First-principles data

rock-salt magnesium oxide, Mg-site Sc, charge state +1; r²SCAN (remark: such values missed their lab check); initial-state O 1s BE shift vs. the perfect crystal (avg. of 6 atoms, 2.1 Å from defect center) 0.90 eV
Cu2Al3 [P-3m1], free-standing [10-10] nanowire (d = 0.48 nm), 9 atoms per unit cell, composition Al5Cu4; r²SCAN; N_broken/N_bulk for bonds no longer than 3 Å in the ideal cut 47 %; proportion of under-coordinated atoms in the unrelaxed, as-cut geometry 100 %
IGZO [P2/m], In-site W neighboring antisite Ga on the Zn sublattice, cation-ordered model, 6-fold O-coordinated In site, mean neighbour distance 2.19 Å, spin moment 1 μB at charge +3 and 2 μB at charge +2; DD-r²SCAN (remark: the pair isn't bound at some charges; such values missed their lab check); Franck–Condon relaxation energy in charge state +3 after a vertical transition from charge state +2 1.05 eV; Huang-Rhys parameter for charge state +3, from the relaxed geometry of charge state +2 22; ħω_eff, charge state q = +3, along the +3/+2 configuration coordinate 42 meV; Franck–Condon relaxation energy in charge state +2 after a vertical transition from charge state +3 1.04 eV; Huang-Rhys parameter for charge state +2, from the relaxed geometry of charge state +3 23; ħω_eff, charge state q = +2, along the +3/+2 configuration coordinate 41 meV
organosilicate glass (SiCOH) with 25% of the bridging O atoms replaced by CH2 (Si32C16O48H32 supercell), reaction Si-C + H2S → Si-SH + H-C of one molecule with one Si-C bond, for the bond with the lowest-lying transition state identified; r²SCAN on r²SCAN+rVV10 geometries (remark: barely checked against measurements; the glass is a bond-switching model; probably about 0.2 eV too low, to judge by coupled cluster on molecules); reaction barrier measured from the molecule's most stable state beside the bond 2.36 eV
hydroxylated anatase TiO2(001), with 4.7 terminal OH per nm², surface Ti atom (bonded to 5 O, and to Br of the adsorbate; 1.6 Å below the adsorbate-free surface's top heavy atom; one of 4 alike) beside intact adsorbed HfBr4, coverage 0.78 per nm²; r²SCAN+rVV10 (remark: the real surface's full reconstruction is left out); smallest bond length d(Ti–O) 1.76 angstrom; longest Ti–O bond length 2.03 angstrom; Ti–Br bond length to the adsorbate 2.58 angstrom
Te-substituted InGaZnO4 (R3m, 11.1% of the In sublattice, 1.4×10²¹ cm⁻³), Ga/Zn layer-ordered crystal, periodic neutral dopants on C_s sites, pristine r2SCAN cell, no SOC; LAK on r²SCAN geometries (remark: not checked against measurements; another form is close in energy, and other methods may prefer it); Ē(Te p, CB) − E_VBM 5.21 eV; bottom of the Te p level in the conduction band (above the valence band edge) 4.32 eV; top of the Te p level in the conduction band above the valence band edge 5.89 eV; filling of the Te p level in the conduction band 0.0 %; share on Te of the Te p level in the conduction band 32 %
α-cristobalite SiO2(101) with 4.9 single silanols per nm², band of the antisymmetric Si-C stretch of CH3 bonded to Si (mixed with the motion of the slab's own bonds; rock of CH3 bonded to Si; 2 modes per cell) at the reacting site before the step O-SiMe3* + MoO2Cl2 → O-MoO2Cl* + SiMe3Cl (earlier: SiMe3(NMe2) binds at O-H and loses NMe2 as HNMe2), 1.6 nm² cell; GGA-PBEsol; mean length of the bonds involved in the stretch 1.864 angstrom
amorphous In-Zn oxide (In:Zn = 5:1), O atom (bonded to 4 In at 2.15 to 2.24 Å), defect-free, quenched sample 4; LAK on r²SCAN geometries (remark: such values missed their lab check; a learned potential made the glass); oxygen-17 quadrupolar coupling C_Q 1.25 MHz
Mn_6 cluster on a 1T-HfS2 monolayer, energetically preferred 3D or upright adsorption geometry; r²SCAN+rVV10; min. d(Mn–Mn), intracluster 2.54 angstrom; min. distance to a surface sulfur atom 2.26 angstrom; net atomic charge summed over the cluster, Bader method 2.97 e; Σm_Hirshfeld over the cluster atoms (spin only) 0.1 μB; E_adh (vs. isolated cluster at its as-adsorbed geometry, positive if bound) 7.15 eV
H at the CSL interface of Mo(110) with two graphene layers, solute coverage of one atom per 1.12 nm², surface unit cells matched 16:22, relative rotation 6.2°, -0.1% and -2.6% strain on graphene; rev-vdW-DF2 (remark: the same calculation in r2SCAN missed its lab check; an idealized interface, with no sites tried inside the graphene); Rice-Wang strengthening energy per solute atom (positive = strengthening, negative = embrittling), solute remaining on the Mo surface -0.34 eV
gaseous Mn(MeCp)(CO)2, name: dicarbonyl(methylcyclopentadienyl)manganese; binary-encounter-Bethe (BEB) theory on Hartree-Fock orbitals with an ωB97M-V threshold (remark: not checked against measurements; a ground state's spin is unsure); total electron impact ionisation cross-section at 8 eV 0.209 Å²; total electron impact ionisation cross-section at 10 eV 0.810 Å²; total electron impact ionisation cross-section at 12 eV 1.72 Å²; total electron impact ionisation cross-section at 15 eV 3.07 Å²
AlF3 adsorbate on the Al/Ru-terminated RuAl(110) facet; detailed balance with unit sticking on rev-vdW-DF2 (remark: this method missed its lab check on binding energies); log10(k_d/s⁻¹) for desorption at 200 °C -0.6; log10(k_d/s⁻¹) for desorption at 300 °C 2.3; log10(k_d/s⁻¹) for desorption at 400 °C 4.3
H-terminated Si(110) (one H per surface Si atom), ordered monolayer of the alkene C8H8 (Si-H* + R-CH=CH2 → Si-CH2CH2R*, R = phenyl), 2-molecule cell, 3.19 molecules/nm²; rev-vdW-DF2 (remark: this kind of calculation missed its lab check); monolayer thickness (top atom of the uncoated surface to top atom of the molecules, excluding H) 6.0 angstrom
Si on S's site in free-standing monolayer 1T-PtS2; r²SCAN+rVV10 (remark: the same atoms are lower as another defect; not checked against measurements); formation energy when neutral (from diamond-structure Si and α-S) 1.45 eV
clean (-111)-oriented monoclinic ZrO2 surface, O atom (bonded to H and O; donating an H bond to O) of intact adsorbed H2O2, θ = 0.75 nm⁻²; r²SCAN ΔSCF on r²SCAN+rVV10 geometries (remark: not checked against measurements; at best metastable, as a reacted form is lower); ΔBE_i(O 1s) vs. gas-phase H2O2, O bonded to H and O -0.17 eV
ruthenium [P6_3/mmc], W solute atom at the (0001) surface, close-packed B step with a triangular microfacet, on unreconstructed stepped (01-19) with terraces averaging 10.5 Å wide between alternating A- and B-type steps, one W atom every 8.1 Å along the step direction, adsorbed in a terrace fcc hollow; GGA-PBEsol; z − z(unrelaxed terrace) 1.68 angstrom; minimum W-Ru distance 2.33 angstrom
tungsten disilicide [I4/mmm], V_Si–N complex, N adjacent to 1 Si and 4 W; r²SCAN; minimum N-Si distance 1.75 angstrom; minimum N-W distance 2.27 angstrom; d(N–V_Si) with the vacancy at the nearest ideal Si site 1.02 angstrom
germanium telluride [R3m], polar rhombohedral structure, shear along [10-11] on (01-1-1), other stresses fully relaxed; r²SCAN; minimum Ge–Te distance at maximum stress among atoms that are neighbors in the unstrained crystal 2.8 angstrom; maximum Ge–Te bond length at peak stress (bonds as defined in the unstrained crystal) 3.35 angstrom
amorphous Si3N4 with 4.3 NH2/nm² and 4.3 NH/nm², band of the bend of NH bonded to two Si (mixed with the antisymmetric Si-N stretch of NH bonded to two Si; the 2nd highest in wavenumber of 3 such; 3 modes per cell), supercell cross-section 1.2 nm²; GGA-PBEsol (remark: not checked against measurements; one small patch, and a learned potential made the glass; rough, from few k-points); total in-plane IR intensity per cell (both components added) 1300 km/mol
Hf solute atom at the [001] symmetric tilt Σ5 (210) grain boundary in face-centred cubic Cu, solute swapped for a Cu atom 1.1 Å from the plane of the boundary, one per 0.86 nm² of boundary area; r²SCAN (remark: this method missed its lab check); ΔE_seg (bulk Cu substitutional reference, negative = exothermic segregation) -0.13 eV
MoO2Cl2 on the (321) surface of molybdenum precovered with 7.2 CO species per nm², cell cross-section 1.11 nm^2; rev-vdW-DF2 (remark: this method missed its lab check on clean surfaces; the layer rearranges into a higher form than its reference, and a lower one may exist; it may split as it lands; an adsorbed state may be short-lived); ΔE_ads relative to the clean surface (positive = weaker adsorption) 1.73 eV
gaseous ZnEt(SH), name: ethyl(sulfanyl)zinc; G0W0@ωB97X-D3(BJ)//ωB97X-D3(BJ); ionization energy of occupied level 1, counted from the highest, degenerate levels grouped 9.5 eV
amorphous In-Ga-Zn-O (In:Ga:Zn = 1:3:2), Zn atom (bonded to 4 O at 1.95 to 2.00 Å), quenched, defect-free, sample ID 8; r²SCAN with semicore states (remark: such values missed their lab check; a learned potential made the glass); electric quadrupole interaction constant C_Q(⁶⁷Zn) -17.6 MHz
an extra F atom in amorphous W4N, in one cell, at the most stable site, with nearby atoms W 2.08, W 2.10, W 2.24 Å away, without zero-point energy; r²SCAN (remark: not checked against measurements; the glass itself settled at a site, which makes this unsure; a most stable site has a host atom moved to another place, and a lower one may have been missed; a learned potential made the glass); dissolution energy per atom from gaseous F2 at the most stable site -2.20 eV
Ga vacancy with added H near the interface of amorphous SiO2 on β-Ga2O3(-201), 2.5 Å inside β-phase Ga2O3 from interface #1; r²SCAN (remark: one site in one model; a metastable level in HSE06; includes a wider rearrangement of the stack; the same calculation in HSE06 missed its lab check); (0/-1) charge transition level above the VBM of β-Ga2O3 1.62 eV
amorphous In-Ga-Zn-O (In:Ga:Zn = 3:1:1), O atom (bonded to 2 In, 1 Ga and 1 Zn; 2.76 Å from the defect) at interstitial H (charge -1; as H on metal; nearest metals Zn at 1.7 Å, In at 1.8 Å, Zn at 2.8 Å, Ga at 3.1 Å and In at 3.2 Å); LAK on r²SCAN geometries (remark: such values missed their lab check; a learned potential made the glass; usually not the lowest form at this charge); oxygen-17 quadrupolar coupling C_Q 2.32 MHz
a-GaZnO (Ga:Zn = 1:5), Zn atom (neighbours O at 1.92, 1.94, 1.96 and 2.05 Å; nearest metal Ga at 2.73 Å), quenched, defect-free, sample ID 6; r²SCAN ΔSCF (remark: not checked against measurements; a learned potential made the glass); Zn 2p chemical shift in binding energy, referenced to the average of all Zn sites in the defect-free film 0.15 eV
(001) surface of monoclinic WO3, bare at first, after ligand exchange of 2.8 O per nm² at a ratio of 2 F per O, 1.08 nm^2 surface supercell; HSE06//r²SCAN+rVV10; surface-modification-induced change in vacuum level relative to the electrostatic potential at the slab center 0.99 eV
addition channel of the gas-phase WO2Cl2 + GeH4 reaction leading to W(GeH3O)(OH)Cl2; transition-state theory with Eckart tunneling on CCSD(T)//ωB97X-D3(BJ) (remark: not checked against measurements; needs a change of spin, so may be far slower; may be far slower at low pressure; a path in another spin may be far faster; strong spin-orbit coupling is left out; its basis overbinds saddles with such heavy atoms, so the barrier is probably too low); log10 k (k in cm³ molecule⁻¹ s⁻¹, 100 °C, singlet path, high-pressure limit) -43.4; log10 k (k in cm³ molecule⁻¹ s⁻¹, 200 °C, singlet path, high-pressure limit) -37.1; log10 k (k in cm³ molecule⁻¹ s⁻¹, 300 °C, singlet path, high-pressure limit) -33.0; log10 k (k in cm³ molecule⁻¹ s⁻¹, 400 °C, singlet path, high-pressure limit) -30.0
reaction Al(iPr-amd)I2* → Al(iPr-amd)I* + I* on Al/Cu-terminated η2-CuAl(001) (axes b < c < a), iPr-amd: N,N'-diisopropylacetamidinate; RPBE//rev-vdW-DF2 (remark: no saddle, as the path falls straight to the products); energy barrier of the proposed pathway from the adsorbed reactant 0.07 eV; peak energy of the proposed reaction pathway with respect to the gaseous reactant 0.13 eV
Ir Σ5 (001) twist GB (fcc) with Ta, replacing Ir at the most open boundary site, coverage of one solute atom per 0.74 nm²; r²SCAN (remark: this method missed its lab check); ΔE_seg (bulk Ir substitutional reference, negative = exothermic segregation) -0.09 eV
adsorbed HCHO on the rhodium (111) surface already bearing 1.9 methylcyclopentadienyl groups per square nanometer, cell cross-section 1.57 nm^2; optB88-vdW//rev-vdW-DF2 (remark: the same calculation in rev-vdW-DF2 missed its lab check on clean surfaces); adsorption energy (negative values indicate binding) -1.11 eV